Simulation summary

| crystal | symmetry | system | functional | remark | result |
|---|---|---|---|---|---|
| the aqueous conversion of [MoO(HO2)(O2)2(H2O)]⁻ (roughly pentagonal bipyramidal, singlet, ligand bound by 5 O, protonated at O) to [MoO(HO2)(O2)2]⁻ (pentagonal pyramidal, singlet, ligand bound by 5 O, protonated at O) | - | balanced by liquid water; ligand, in any protonation state: peroxide | LC-ωPBE-D3(BJ)/SMD//B3LYP-D4 with no outer waters | not checked against measurements | standard Gibbs energy change (ΔG°, 25 °C) -11.0 kJ mol⁻¹ |
| the gas-phase ion-pair formation e⁻ + GaMe2(nBu) → GaMe2⁺ + nBu⁻ + e⁻ | - | - | r2SCAN-D4//ωB97X-D3(BJ) | not checked against measurements | minimum energy thermochemically required for the reaction at 0 K 9.00 eV |
| otherwise clean Ge(001)-2×1 | - | reaction GeH3* → GeH2* + H* (decomposition of an adsorbed fragment; the group's H moves to a surface Ge atom that is bonded to its site, and its Ge atom bonds to a surface Ge atom that is bonded to its site) at neighbouring atoms of two dimers in one row (Ge-GeH3 and Ge-H), 2.56 nm² cell | transition-state theory on r2SCAN+rVV10 | this method missed its lab check on barriers; a state with two lone dangling bonds may have a lower, spin-polarized form | log k (base 10, s⁻¹), 300 °C 8.5; log k (base 10, s⁻¹), 400 °C 9.0; log k (base 10, s⁻¹), 500 °C 9.5 |
| interstitial O atom beneath the Al3Ti(110) surface with Al termination | - | most favorable subsurface site in the 2.15–5 Å depth range for the most weakly adsorbed atom at a coverage of 10.0 O atoms per nm² (7 per supercell), the rest left on the surface | rev-vdW-DF2 | this method missed its lab check on pure metals; the layer reconstructs the surface, and other reconstructions may be lower; reference state: metastable, as a structure with one of the layer's atoms under the surface lies lower | energy relative to adsorbed O 1.38 eV |
| low-density amorphous InGaZnO4 (5.53 g/cm³) | - | O atom (bonded to 1 In, 2 Ga and 1 Zn; 3.63 Å from the defect) at interstitial H (charge +1; as a hydroxyl; nearest metals Ga at 2.3 Å, Zn at 2.6 Å, Zn at 2.7 Å, Ga at 2.9 Å and In at 3.1 Å) | LAK on r2SCAN geometries | such values missed their lab check; a learned potential made the glass | ¹⁷O quadrupole coupling C_Q (eQV_zz/h) -2.78 MHz |
| 4H-silicon carbide | - | Ru(C) defect, 4H, C k site, neutral defect, directionally averaged | HSE06 (partly with r2SCAN force constants) + T-matrix and Boltzmann transport | the same calculation in r2SCAN missed its lab check; rough, as it's largely extrapolated to long waves; from a small supercell, whose images affect the defect strongly; rough, as it relaxed to another structure than r2SCAN's; that move may be an artifact of one k-point | lattice thermal conductivity κ_L (300 K, 1e21 defects/cm³) 48.9 W m-1 K-1 |
| clean tungsten (110) surface | - | ordered monolayer of the carboxylic acid C12H24O3 (R-COOH → RCOO* + ½ H2, R = 11-hydroxyundecyl), 4.04 molecules/nm², 2 per cell | optB88-vdW on rev-vdW-DF2 geometries | this kind of calculation missed its lab check; such changes were mostly too negative; noisy by about 0.05 eV | work function change upon coating -2.33 eV |
| an interstitial O2 molecule in amorphous In-Ga-Zn oxide (In:Ga:Zn = 10:1:1) | - | at a site beside a void where it rests at charge 0 as a triplet O2 molecule, with O bonded to In at 2.54 Å, and O bonded to Zn at 2.39 Å, Fermi level at the conduction band minimum, against O2 gas | r²SCAN | a learned potential made the glass; not checked against measurements, and a related check on crystals missed; without dispersion; one site in one model | E_f (q = 0) 0.86 eV; E_f (q = -1) 0.37 eV; E_f (q = -2) 0.41 eV |
| (001)-(2×1) surface of Si, clean away from the reaction site | - | reaction Br* + H* → HBr(g) (recombinative desorption) at facing atoms of two dimer rows (Si-Br and Si-H), A = 2.36 nm² per surface cell | r2SCAN+rVV10 | a state with two lone dangling bonds may have a lower, spin-polarized form | ZPE contribution to the reaction energy, taken to the separated products -0.09 eV |
| Ta in place of Hf paired with N in place of O at the 180° domain wall on (010) in polar orthorhombic (Pca21) Hf0.5Zr0.5O2 | - | polar layers in register with no change of tetragonal pattern, alternating cation planes normal to c, complex with q = 0 at (0, 0, 0) and (0.25, -0.25, 0.25) referred to the non-polar parent cell, O site in 3-fold coordination, domain boundary area of 53 Å² per complex | HSE06 on r2SCAN+rVV10 geometries | not checked against measurements | absolute value of the defect energy difference between the two domains 0.411 eV |
| Ru | Fm-3m | in tension along [111], other stresses relaxed | r²SCAN | past the first instability in r2SCAN | E_strain at tensile strain ε = 20% 604.5 meV/atom; E_strain at tensile strain ε = 22.5% 707.5 meV/atom; E_strain at tensile strain ε = 25% 807.1 meV/atom |
| polar Pca2_1 HfO2(111) slab between the N faces of two WN(0001) electrodes shorted together | - | 6 cation layers, mismatch taken up by straining the NiAs-type WN, abrupt interfaces, no domain walls, P = 0 taken at cubic fluorite | r2SCAN+rVV10 | not checked against measurements; the electrode is strained by up to 5.0%; an electrode reconstructed | zero-field surface-normal polarization of the local structure at mid-thickness (cubic fluorite taken as P = 0) 39.1 μC cm⁻²; electric displacement field (D) at the film midplane 41.7 μC cm⁻²; out-of-plane lattice strain in the center of the film relative to bulk under the same in-plane strain -0.1 % |
| gas-phase dissociation AsH(NHMe)2 → As(NHMe)2 + H | - | - | ωB97M-V//ωB97X-D3(BJ) | not checked against measurements | ΔE_diss(0 K) 2.92 eV |
| Al2SiO5/GaN(0001) interface | - | N atom (bonded to 1 Al at 1.86 Å and 3 Ga at 1.92 to 1.96 Å; 1.1 Å into the GaN from the interface at the N face (000-1) of GaN) in a stack | HSE06 ΔSCF | atoms' shifts narrowly missed their lab check; one small model of the interface | N 1s core-electron binding energy shift (ΔCEBE), with the GaN interior average set to zero -0.21 eV |
| a-WO3 surface (4.1 OH nm⁻²) representing the native oxide of tungsten | - | MoO2Cl2 adsorbed on a full inhibitor layer of ethanol (bound by EtOH + OH* → C2H5O* + H2O; 3.4 per nm²), A = 1.46 nm² per cell | ωB97M-V//r2SCAN+rVV10 | not checked against measurements; one patch of a glass that a learned potential made | molecular adsorption energy (negative if bound) -0.80 eV |
| cyclo[CH(SiI2)CHCHCHCH](ads) on TiSi(210) (Si-terminated, axis convention b < c < a) | - | - | RPBE//rev-vdW-DF2 | the same calculation in rev-vdW-DF2 missed its lab check; some starts fell apart, so it may be short-lived | formation energy with HI(g), SiH4(g), CH4(g) and H2(g) as reference species 4.98 eV |
| amorphous In-Ga mixed oxide with a molar In-to-Ga ratio of 1:1 | - | O atom (bonded to 3 In at 2.00 to 2.13 Å), defect-free quenched configuration #4 | LAK on r2SCAN geometries | such values missed their lab check; a learned potential made the glass | ¹⁷O quadrupole coupling C_Q (eQV_zz/h) 3.80 MHz |
| Pca2₁ HfO2 with 6.25% Er on cation sites, compensated by vacancies on 1.56% of O sites | - | (001) film, -2% biaxial strain, Hf30Er2O63 SQS cell, single domain, axis 1 = long axis, axis 3 ∥ P (fluorite reference) | LDA | not checked against measurements | elastic constant C44 92 GPa; elastic constant C55 97 GPa; elastic constant C66 142 GPa |
| NH2⁻ loss from MoF(NH2)⁻ to form MoF in the gas phase | - | - | ωB97M-V//ωB97X-D3(BJ) | not checked against measurements; a ground state's spin is unsure | fragmentation energy at 0 K 3.63 eV |
| SiO2 on Si3N4 | - | Si atom (bonded to 3 N at 1.76 to 1.82 Å and 1 Si at 2.38 Å; 1.6 Å from the defect's centre; 6.0 Å into the amorphous Si3N4 from the interface) at an N vacancy (charge -1; 4.6 Å into the amorphous Si3N4 from the interface) in a stack | PBEsol ΔSCF on HSE06 geometries | atoms' shifts narrowly missed their lab check; one small model of the interface; the frozen core made Si's shifts 12% too large in test molecules | change in the same atom's Si 2p binding energy on introducing the defect -1.10 eV; initial-state term of ΔE_B(Si 2p) relative to the same atom in the defect-free model -0.67 eV; Si 2p ΔBE, final-state part (with defect minus without, same atom) -0.43 eV |
| F_O defect in a-In-Ga-Zn-O with a cation ratio of In:Ga:Zn = 1:1:4 | - | - | r²SCAN | a learned potential made the glass; not checked against measurements; some of its traps are shallow in r2SCAN, and may ionise in a larger cell | site-to-site standard deviation of the +1/-1 thermodynamic transition level 0.28 eV |
| [Cd(NH2OH)(H2O)5]²⁺(aq) ⇌ [Cd(NH2OH)(OH)(H2O)4]⁺(aq) + H⁺(aq) | - | ligand, in any protonation state: hydroxylamine | r2SCAN-D4/SMD//B3LYP-D4 with no outer waters and a literature proton hydration energy | the same calculation in ωB97M-V/SMD missed its lab check; the method's mean absolute error on like measurements is 4.0 log units | ionisation constant pKa at 25 °C 6.6 |
| monoclinic HfO2 | P21/c | C on O's site next to Ta on Hf's site, charge +3, at a 3-fold site of O, C1 symmetry, local vibrational mode: the only one, mainly a stretch of Ta-C | r²SCAN | its lab check passed, but had no case like this; the structure may be metastable in r2SCAN | harmonic wavenumber ν̃ 918 cm⁻¹; harmonic frequency with ¹³C substituted for ¹²C at the defect C atom 887 cm⁻¹ |
| process e⁻ + Fe(C2H4)(CO)3 → Fe(C2H4)(CO)2⁻ + CO (DEA, gas phase) | - | - | B2GP-PLYP-D3(BJ)//ωB97X-D3(BJ) | not checked against measurements; a ground state's spin is unsure; spin-contaminated | minimum energy thermochemically required for the reaction at 0 K 0.04 eV |
| F_O defect in a-In-Ga-Zn-O with a cation ratio of In:Ga:Zn = 1:3:2 | - | O site with d(O–Ga) = 1.85 Å, d(O–In) = 2.06, 2.12 Å and d(O–Zn) = 2.47 Å in the defect-free cell, ε_F at CBM, μ = ½E(F2) and ½E(O2) | r²SCAN | a learned potential made the glass; not checked against measurements; one site in one model; the ion has left its site, so it's more like an interstitial near a neutral vacancy | E_f (q = -1) 0.84 eV |
| reaction Cu(acac)* + O* → Cu(CH3C(O)CHC(CH2)O)* + OH* on Cu(111) | - | acac: acetylacetonate | r2SCAN+rVV10//rev-vdW-DF2 | this method puts whole depositions too far uphill | reaction energy at infinite separation of the adsorbed species -0.20 eV |
| one Pd adatom on unsupported graphene with a divacancy whose 4 edge carbons are replaced in alternation by N and O | - | - | r2SCAN+rVV10 | this method missed its lab check | maximum binding energy over all sites, relative to the free atom (positive = bound) 2.05 eV; lowest-energy-site energy with respect to bulk palladium 2.39 eV; energy of the most strongly bound site measured from the adatom state on the pristine sheet -0.53 eV |
| dissociation of [Ru(C2H3N3)(H2O)5]³⁺ into [Ru(C2H3N3)(OH)(H2O)4]²⁺ and H⁺ in water | - | ligand, in any protonation state: 1,2,4-triazole | r2SCAN-D4/SMD//B3LYP-D4 with no outer waters and a literature proton hydration energy | the same calculation in ωB97M-V/SMD missed its lab check; the method's mean absolute error on like measurements is 4.0 log units | ionisation constant pKa at 25 °C -7.1 |
| gas-phase reaction HiPr-amd → CH3CH(CH3)NC(CH3)NC(CH3)CH3 + H2 | - | HiPr-amd: N,N'-diisopropylacetamidine | ωB97M(2)//PBE0-D3(BJ) | not checked against measurements | enthalpy change for the reaction at 298 K 102.6 kJ mol⁻¹ |
| gas-phase reaction SnH2(NCMe) → SnH2 + MeCN | - | NCMe: acetonitrile | PBE0-D3(BJ) | not checked against measurements | bond dissociation energy at 298 K (as an enthalpy) 61.9 kJ mol⁻¹; reaction entropy at 298 K and 1 bar 119 J/(mol K) |
| gaseous Rh(OAc)⁺ | - | doublet, cation of: (acetato)rhodium | PBE0-D3(BJ)//ωB97X-D3(BJ) | - | quartet-state electronic energy with respect to the doublet state 0.33 eV |
| amorphous mixed oxide of indium, gallium and zinc in the atomic proportions 1:2:1 | - | Zn atom (bonded to 4 O; 2.45 Å from the defect) at interstitial H (charge -1; as a hydroxyl; nearest metals Zn at 2.4 Å, Ga at 2.5 Å, Zn at 2.6 Å, Ga at 2.7 Å and Zn at 2.7 Å) | r²SCAN | such values missed their lab check; a learned potential made the glass; it may ionize in a larger cell; metals trap two of the electrons, and in HSE06 such forms are almost never as stable as charge +1 | C_Q (e²qQ/h) of ⁶⁷Zn 16.9 MHz; quadrupole asymmetry parameter η 0.75 |